Relaxed structures from a DFT study of C on As's site at the Al core of the 30° Shockley partial in AlAs (F-43m)

They can include metastable forms and reference structures, such as a clean host or a free molecule. Learned potentials proposed many of the starting structures, and made any amorphous part.

The defect in the dipole's cell (Al288As287C, net moment 1 μB), relaxed in r2SCAN:
576
Lattice="21.4726 -19.6914 0.9582 20.3661 19.6914 -0.876 0 0 16.0645" pbc="T T T"
As 12.512 9.423 -0.378
Al 14.849 10.236 -0.256
Al 28.777 10.224 -0.313
As 17.219 6.145 -0.204
As 24.194 6.131 -0.171
Al 26.51 6.941 -0.221
Al 19.547 6.953 -0.172
As 19.515 9.411 -0.187
As 26.47 9.399 -0.233
Al 21.838 10.223 -0.182
As 14.874 12.701 -0.234
Al 17.209 13.515 -0.158
Al 24.15 13.496 -0.178
As 21.958 2.857 -0.089
Al 17.292 3.69 -0.136
Al 24.274 3.675 -0.112
As 21.835 12.683 -0.148
As 17.269 15.976 -0.071
As 24.168 15.957 -0.102
Al 15.24 0.418 0.04
Al 22.077 0.402 0.033
Al 31.328 3.631 0.014
Al 19.603 16.809 -0.046
As 12.994 -0.459 0.127
Al 26.92 -2.855 0.23
Al 13.016 -2.924 0.282
As 29.341 -6.944 0.383
As 31.68 -3.585 0.367
Al 10.745 -6.311 0.466
Al 31.667 -6.075 0.475
As 10.779 -3.898 0.471
As 8.405 -7.022 0.592
Al 6.102 -2.905 0.71
Al 34.011 -2.774 0.812
As 6.145 -0.43 0.85
Al 3.904 0.443 0.956
As 41.266 -0.419 1.062
Al 38.966 0.42 1.121
As 34.169 -0.3 1.191
As 4.227 2.887 1.206
Al 6.589 3.687 1.272
As 6.649 6.148 1.373
Al 34.159 3.652 1.517
As 34.54 6.12 1.515
Al 8.996 6.938 1.554
Al 11.345 10.269 1.608
As 11.44 2.821 1.666
C 32.262 3.049 1.672
As 13.707 6.142 1.709
Al 29.981 7 1.652
As 29.943 9.448 1.677
As 9.595 -0.615 1.757
Al 13.765 3.682 1.785
Al 27.739 3.675 1.836
As 20.712 6.135 1.845
As 27.678 6.141 1.774
Al 23.031 6.947 1.835
Al 16.04 6.958 1.791
As 16.021 9.42 1.765
As 22.996 9.405 1.823
Al 18.352 10.231 1.819
Al 25.313 10.215 1.783
As 25.3 12.673 1.814
As 18.465 2.864 1.894
As 25.431 2.861 1.902
Al 20.786 3.678 1.907
As 18.364 12.692 1.852
Al 20.688 13.51 1.871
Al 23.056 16.803 1.934
As 23.262 -0.421 2.044
As 30.233 -0.318 1.993
Al 25.567 0.408 2.012
Al 32.257 1.104 1.981
As 20.736 15.971 1.955
As 16.309 -0.413 2.103
Al 11.785 0.405 2.055
Al 18.614 0.411 2.057
As 18.741 -16.812 2.204
Al 21.057 -15.983 2.167
As 21.136 -13.523 2.246
As 21.082 -3.694 2.183
Al 16.441 -2.871 2.212
Al 23.401 -2.875 2.186
Al 16.477 -12.735 2.307
Al 23.46 -12.703 2.255
As 16.512 -10.266 2.333
As 23.493 -10.239 2.283
Al 18.826 -9.438 2.286
Al 25.821 -9.418 2.326
As 18.817 -6.975 2.27
As 25.827 -6.951 2.298
Al 21.135 -6.153 2.252
As 14.142 -3.705 2.31
As 28.14 -3.642 2.276
Al 30.473 -2.77 2.318
Al 14.182 -6.166 2.352
Al 28.157 -6.115 2.367
Al 9.564 -3.017 2.397
As 30.494 -10.274 2.468
Al 11.896 -9.452 2.465
As 11.882 -7.002 2.498
As 32.838 -6.941 2.511
Al 7.244 -6.214 2.613
Al 35.178 -6.139 2.714
As 7.254 -3.76 2.668
Al 7.496 0.414 2.737
As 35.225 -3.669 2.789
Al 37.584 -2.876 2.899
As 2.832 -0.423 2.973
Al 0.539 0.422 3.029
As 37.785 -0.42 3.099
Al 35.497 0.428 3.173
As 7.814 2.825 3.266
Al 31.326 3.715 3.324
As 35.587 2.892 3.391
Al 33.423 6.993 3.519
Al 10.185 3.593 3.607
As 10.179 6.078 3.591
As 31.129 6.166 3.616
As 12.511 9.421 3.64
Al 12.51 6.943 3.695
Al 28.787 10.235 3.699
As 14.947 2.86 3.834
As 28.981 2.904 3.796
As 17.214 6.137 3.814
As 24.199 6.137 3.841
Al 19.543 6.95 3.847
Al 26.513 6.955 3.778
As 19.517 9.41 3.829
As 26.475 9.413 3.781
Al 14.845 10.244 3.759
Al 21.841 10.225 3.835
As 14.862 12.714 3.779
Al 24.166 13.506 3.839
As 21.958 2.86 3.926
Al 17.281 3.678 3.885
Al 24.268 3.679 3.901
As 21.847 12.688 3.868
Al 17.2 13.516 3.86
As 17.25 15.977 3.949
As 24.216 15.973 3.912
As 26.704 -0.413 4.048
Al 22.101 0.406 4.04
Al 28.982 0.451 3.96
Al 19.582 16.807 3.973
As 19.801 -0.417 4.058
Al 15.086 0.411 4.079
As 22.207 -16.809 4.168
Al 17.543 -15.986 4.2
Al 24.54 -15.982 4.179
As 17.611 -3.696 4.215
As 24.587 -3.69 4.215
Al 19.917 -2.873 4.182
Al 26.91 -2.859 4.248
As 12.748 -0.427 4.192
As 17.653 -13.527 4.297
As 24.62 -13.522 4.265
Al 19.968 -12.707 4.259
Al 26.954 -12.707 4.33
As 19.996 -10.244 4.29
As 26.992 -10.241 4.347
Al 15.371 -9.434 4.35
Al 22.317 -9.425 4.286
As 15.355 -6.978 4.343
As 22.309 -6.965 4.267
Al 17.662 -6.154 4.279
Al 24.634 -6.148 4.291
Al 12.958 -2.883 4.303
As 13.068 -10.256 4.441
As 29.343 -6.944 4.399
As 31.705 -3.596 4.386
Al 29.327 -9.422 4.451
Al 10.691 -6.151 4.49
Al 31.672 -6.085 4.488
As 10.645 -3.658 4.502
As 8.398 -7 4.61
Al 6.174 -2.904 4.723
Al 34.068 -2.858 4.812
As 6.43 -0.435 4.817
Al 4.087 0.412 4.942
Al 32.238 0.723 5.031
As 41.19 -0.419 5.087
As 34.358 -0.428 5.181
Al 38.891 0.422 5.15
As 4.257 2.87 5.212
Al 6.606 3.676 5.271
As 6.658 6.141 5.377
As 32.252 3.072 5.548
Al 34.572 3.753 5.468
As 34.584 6.205 5.522
Al 8.999 6.937 5.563
Al 29.98 6.959 5.645
Al 11.344 10.268 5.624
As 11.396 2.791 5.708
As 13.695 6.123 5.73
As 29.95 9.417 5.68
Al 13.742 3.657 5.812
Al 27.766 3.694 5.79
As 27.671 6.147 5.779
Al 16.032 6.95 5.806
As 16.017 9.414 5.776
As 22.996 9.402 5.84
Al 18.349 10.227 5.834
Al 25.313 10.209 5.801
As 25.296 12.665 5.836
As 18.47 2.864 5.909
As 25.452 2.866 5.9
Al 20.79 3.677 5.924
As 20.715 6.134 5.861
Al 23.035 6.945 5.85
As 18.364 12.689 5.863
Al 20.689 13.509 5.882
Al 23.061 16.808 5.935
As 30.242 -0.365 5.96
Al 18.628 0.41 6.041
Al 25.544 0.412 6.04
As 20.74 15.971 5.959
As 16.329 -0.42 6.056
As 23.246 -0.419 6.07
As 18.7 -16.808 6.201
Al 21.031 -15.985 6.176
As 21.083 -3.689 6.204
Al 16.441 -2.877 6.21
Al 23.4 -2.873 6.205
As 21.125 -13.525 6.26
Al 16.521 -12.686 6.323
Al 23.45 -12.701 6.271
As 23.487 -10.24 6.298
Al 18.842 -9.42 6.305
Al 25.816 -9.423 6.344
As 18.823 -6.961 6.291
As 25.82 -6.959 6.314
Al 21.139 -6.147 6.271
As 14.142 -3.715 6.286
As 28.125 -3.664 6.289
Al 30.456 -2.805 6.325
Al 11.656 0.39 6.275
As 16.531 -10.23 6.354
Al 11.896 -9.463 6.446
As 11.883 -7.014 6.444
Al 14.186 -6.175 6.35
Al 28.15 -6.131 6.384
As 30.494 -10.276 6.481
As 32.835 -6.944 6.531
Al 7.24 -6.227 6.643
Al 9.537 -3.014 6.636
Al 35.175 -6.148 6.746
As 7.232 -3.777 6.724
As 35.218 -3.682 6.845
Al 37.571 -2.874 6.927
As 2.857 -0.415 6.916
Al 0.555 0.421 6.994
Al 7.363 0.437 6.961
As 37.721 -0.412 7.149
As 9.538 -0.607 7.258
Al 35.417 0.451 7.271
As 7.773 2.859 7.304
As 35.643 2.899 7.475
Al 10.161 3.61 7.637
Al 31.126 3.765 7.643
As 10.17 6.09 7.61
Al 33.433 7.003 7.552
As 31.119 6.209 7.663
Al 12.505 6.945 7.711
As 12.51 9.421 7.656
Al 28.786 10.205 7.709
As 14.971 2.862 7.848
As 28.863 2.89 7.831
As 17.22 6.146 7.829
Al 26.514 6.939 7.803
As 19.516 9.411 7.846
As 26.474 9.396 7.798
Al 14.848 10.236 7.775
As 14.872 12.701 7.797
Al 29.029 0.447 7.943
As 21.968 2.858 7.941
Al 17.294 3.69 7.899
Al 24.286 3.674 7.913
As 24.2 6.129 7.859
Al 19.549 6.953 7.863
Al 21.839 10.222 7.853
As 21.834 12.682 7.885
Al 17.206 13.514 7.873
Al 24.151 13.494 7.856
As 24.167 15.955 7.931
As 26.733 -0.411 8.041
As 17.267 15.975 7.959
Al 19.601 16.808 7.985
As 19.768 -0.412 8.082
Al 15.241 0.418 8.074
Al 22.08 0.402 8.065
As 22.205 -16.809 8.168
Al 17.59 -15.986 8.248
Al 24.542 -15.986 8.179
As 17.594 -3.687 8.233
As 24.587 -3.69 8.23
Al 19.906 -2.868 8.199
As 12.995 -0.46 8.161
As 17.661 -13.523 8.318
As 24.62 -13.526 8.271
Al 19.975 -12.704 8.28
Al 26.957 -12.72 8.339
As 20.001 -10.243 8.308
Al 22.32 -9.425 8.305
As 22.311 -6.965 8.284
Al 17.653 -6.146 8.297
Al 24.635 -6.149 8.308
Al 13.017 -2.926 8.314
Al 26.91 -2.86 8.262
As 26.991 -10.252 8.361
Al 15.364 -9.423 8.37
As 15.34 -6.965 8.363
As 29.338 -6.953 8.416
As 31.689 -3.598 8.406
As 13.051 -10.232 8.459
Al 29.325 -9.43 8.467
Al 10.747 -6.314 8.498
Al 31.667 -6.084 8.506
As 10.78 -3.9 8.504
As 8.409 -7.037 8.621
Al 6.102 -2.908 8.745
Al 34.041 -2.812 8.854
As 6.143 -0.432 8.883
Al 3.902 0.442 8.987
As 41.254 -0.419 9.085
Al 38.949 0.415 9.143
As 34.191 -0.368 9.241
As 4.22 2.886 9.237
Al 6.584 3.686 9.304
As 6.646 6.147 9.406
Al 34.533 3.754 9.519
As 34.583 6.202 9.548
Al 8.994 6.935 9.586
Al 11.342 10.267 9.641
As 11.439 2.82 9.698
As 32.226 3.034 9.676
As 13.706 6.142 9.742
Al 29.97 6.988 9.701
As 29.948 9.437 9.712
As 9.594 -0.617 9.791
Al 13.764 3.682 9.818
As 27.674 6.139 9.809
Al 16.04 6.96 9.823
As 16.02 9.421 9.798
Al 25.319 10.209 9.818
As 25.303 12.668 9.846
As 18.475 2.866 9.928
As 25.439 2.858 9.935
Al 20.8 3.677 9.943
Al 27.744 3.681 9.875
As 20.718 6.134 9.878
Al 23.04 6.942 9.87
As 23.001 9.401 9.856
Al 18.351 10.232 9.851
As 18.361 12.693 9.885
Al 20.686 13.511 9.903
As 30.088 -0.426 9.972
Al 25.572 0.403 10.049
As 20.733 15.972 9.987
Al 23.053 16.803 9.966
As 16.313 -0.411 10.136
As 23.265 -0.42 10.077
Al 11.785 0.404 10.088
Al 18.619 0.412 10.091
As 18.74 -16.815 10.236
Al 21.057 -15.987 10.198
As 21.083 -3.69 10.215
Al 16.442 -2.87 10.245
Al 23.4 -2.874 10.219
As 21.133 -13.527 10.278
Al 16.523 -12.689 10.342
Al 23.456 -12.709 10.287
As 23.486 -10.247 10.315
Al 18.842 -9.42 10.319
As 18.823 -6.962 10.302
As 25.81 -6.971 10.33
Al 21.139 -6.147 10.284
As 14.143 -3.705 10.342
As 28.098 -3.69 10.308
Al 30.42 -2.83 10.344
As 16.53 -10.233 10.366
Al 25.813 -9.432 10.359
Al 14.183 -6.167 10.385
Al 28.137 -6.148 10.4
Al 9.564 -3.02 10.43
Al 32.212 0.689 10.355
As 30.491 -10.277 10.501
Al 11.9 -9.458 10.501
As 11.883 -7.007 10.531
As 32.836 -6.944 10.546
Al 7.25 -6.227 10.645
As 7.256 -3.77 10.7
Al 35.18 -6.154 10.755
As 35.234 -3.693 10.84
Al 7.494 0.414 10.769
Al 37.587 -2.881 10.935
As 2.827 -0.422 11.002
As 37.806 -0.428 11.136
Al 0.532 0.421 11.056
Al 35.508 0.383 11.231
As 7.812 2.825 11.297
As 35.647 2.859 11.487
Al 10.184 3.593 11.639
As 10.178 6.078 11.624
Al 33.436 6.989 11.587
As 31.113 6.235 11.711
Al 12.509 6.944 11.727
As 12.51 9.421 11.674
Al 28.796 10.217 11.746
Al 31.166 3.799 11.782
As 17.215 6.137 11.845
Al 26.522 6.947 11.828
As 26.481 9.405 11.818
Al 14.845 10.242 11.796
As 14.862 12.71 11.822
As 14.948 2.859 11.865
As 28.904 2.854 11.877
Al 17.284 3.678 11.916
As 24.208 6.131 11.879
Al 19.545 6.95 11.878
As 19.517 9.41 11.86
Al 21.842 10.225 11.866
As 21.847 12.688 11.898
Al 17.199 13.516 11.895
Al 24.166 13.506 11.869
As 24.215 15.973 11.943
Al 29.003 0.383 12.023
As 21.977 2.86 11.965
Al 24.295 3.674 11.95
As 17.249 15.976 11.989
Al 19.581 16.808 12.007
As 19.808 -0.415 12.093
As 26.699 -0.423 12.091
Al 15.087 0.41 12.111
Al 22.112 0.405 12.079
As 22.198 -16.809 12.207
Al 24.534 -15.984 12.213
As 17.613 -3.693 12.249
As 24.576 -3.697 12.249
Al 19.92 -2.871 12.216
As 12.749 -0.428 12.224
Al 17.582 -15.994 12.265
As 17.66 -13.529 12.335
As 24.617 -13.524 12.299
Al 19.973 -12.707 12.296
As 19.997 -10.244 12.325
Al 22.317 -9.428 12.321
As 22.305 -6.968 12.301
Al 17.664 -6.151 12.313
Al 24.629 -6.155 12.325
Al 12.958 -2.884 12.335
Al 26.897 -2.87 12.283
Al 26.951 -12.709 12.363
As 26.991 -10.244 12.38
Al 15.375 -9.43 12.388
As 15.356 -6.975 12.377
As 29.342 -6.948 12.431
As 31.703 -3.587 12.415
As 13.071 -10.258 12.478
Al 29.326 -9.424 12.485
Al 10.692 -6.155 12.524
Al 31.671 -6.075 12.52
As 10.646 -3.662 12.534
As 8.402 -7.014 12.645
Al 6.174 -2.905 12.752
As 6.427 -0.436 12.848
Al 34.08 -2.842 12.854
Al 4.084 0.412 12.973
Al 32.29 0.704 12.958
As 41.201 -0.419 13.121
Al 38.905 0.422 13.188
As 4.256 2.87 13.244
As 34.421 -0.439 13.276
Al 6.606 3.677 13.303
As 6.658 6.142 13.41
Al 34.548 3.735 13.539
As 34.585 6.192 13.577
Al 8.999 6.938 13.596
As 11.395 2.791 13.738
As 29.951 9.415 13.746
Al 11.343 10.274 13.657
As 32.264 2.998 13.818
Al 13.742 3.657 13.843
As 13.695 6.123 13.761
As 27.677 6.137 13.832
Al 16.032 6.948 13.838
Al 29.986 6.956 13.765
As 16.018 9.412 13.811
Al 25.312 10.209 13.833
As 18.472 2.864 13.94
Al 27.792 3.681 13.904
As 20.716 6.134 13.892
Al 23.036 6.944 13.883
As 22.996 9.402 13.871
Al 18.35 10.227 13.865
As 18.365 12.688 13.896
As 25.296 12.666 13.867
Al 20.689 13.51 13.913
As 30.286 -0.356 14.025
As 25.47 2.863 13.968
Al 20.792 3.677 13.955
As 20.741 15.972 13.992
Al 23.061 16.808 13.966
As 16.33 -0.42 14.089
As 23.257 -0.419 14.112
Al 18.629 0.41 14.073
Al 25.561 0.407 14.09
Al 21.03 -15.985 14.226
As 21.084 -3.689 14.239
Al 16.441 -2.877 14.244
Al 23.401 -2.873 14.241
As 18.703 -16.809 14.277
As 21.126 -13.525 14.298
Al 23.45 -12.702 14.306
As 23.486 -10.24 14.332
Al 18.841 -9.421 14.339
As 18.823 -6.962 14.325
As 25.818 -6.961 14.347
Al 21.139 -6.148 14.305
As 14.143 -3.716 14.32
As 28.122 -3.668 14.318
Al 30.445 -2.786 14.347
Al 11.656 0.391 14.306
Al 16.518 -12.692 14.36
As 16.53 -10.234 14.389
Al 25.815 -9.424 14.377
Al 14.186 -6.175 14.386
Al 28.148 -6.132 14.414
As 30.494 -10.274 14.515
Al 11.896 -9.465 14.487
As 11.884 -7.015 14.478
As 32.834 -6.936 14.564
Al 7.239 -6.226 14.672
Al 9.536 -3.014 14.666
Al 35.174 -6.141 14.787
As 7.231 -3.777 14.753
As 35.214 -3.674 14.892
As 2.86 -0.415 14.95
Al 37.569 -2.867 14.964
Al 0.56 0.422 15.03
Al 7.363 0.438 14.991
As 37.76 -0.411 15.197
As 9.537 -0.606 15.288
Al 35.471 0.475 15.309
As 7.775 2.859 15.335
As 35.576 2.915 15.583
As 10.171 6.09 15.642
Al 33.414 6.994 15.61
Al 10.162 3.611 15.669
As 31.141 6.112 15.746
Al 12.506 6.946 15.743
As 14.969 2.862 15.878
As 28.965 2.9 15.927
Al 29.068 0.458 16.002
As 19.766 -0.414 16.114
As 26.767 -0.407 16.094
As 22.214 -16.809 16.208
Al 24.548 -15.984 16.215
Al 19.904 -2.871 16.233
Al 17.534 -15.988 16.312
As 24.623 -13.524 16.305
Al 19.968 -12.707 16.316
As 19.999 -10.245 16.342
Al 22.319 -9.425 16.339
As 22.314 -6.964 16.318
Al 17.65 -6.15 16.331
Al 24.638 -6.145 16.341
As 17.593 -3.69 16.267
As 24.595 -3.686 16.265
As 17.654 -13.528 16.356
Al 26.959 -12.716 16.372
As 26.994 -10.247 16.394
Al 15.36 -9.431 16.405
As 15.339 -6.971 16.397
As 13.048 -10.238 16.495
Al 29.327 -9.424 16.5
